| Compound | Symmetry | Functional | Result | experimental value |
|---|---|---|---|---|
| BaClF | F-43m, no. 216 | r²SCAN0 | calculated E$_g$^dir 8.70 eV; theoretical density 3.93 g/cm^3; formation energy with respect to competing phases 270 meV per atom | BaClF (tetragonal, P4/nmm): density 4.51 g/cm³ (291 K) |
| SrCdHf$_2$O$_6$ | Imm2, no. 44 | DFT-HSE06 | calculated E$_g$^dir 4.43 eV | - |
| K$_2$HfF$_6$ | Fm-3m, no. 225 | r²SCAN+rVV10 | calculated E$_g$^dir 8.15 eV | - |
| RbPbBr3 | Pnma | DFT-HSE06 | calculated E$_g$^dir 4.28 eV | - |
| TlInI$_2$ | R-3m, no. 166 | DFT-HSE06 | calculated E$_g$^dir 2.02 eV | - |
| CsTe | Immm | DFT-HSE06 | calculated E$_g$^dir 2.04 eV | - |
| dolomite-type SrSn(BO$_3$)$_2$ | - | DFT-r2SCAN | calculated E$_g$^dir 5.15 eV | - |
| CaCuGe$_2$O$_6$ | C2/c, no. 15 | r²SCAN+rVV10 | calculated E$_g$^dir 1.07 eV | - |
| Na$_2$NiCo$_2$S$_4$ | C2/m, no. 12 | DFT-HSE06 | calculated E$_g$^dir 2.57 eV | - |
| LiYPtSn | F-43m, no. 216 | DFT-PBE | calculated E$_g$^dir 1.27 eV | - |
| NaTcO(PO$_4$) | Pna2$_1$, no. 33 | DFT-r2SCAN | calculated E$_g$^dir 1.63 eV | - |
| Cs3LaBr6 | P21/c | DFT-r2SCAN | calculated E$_g$^dir 4.56 eV | - |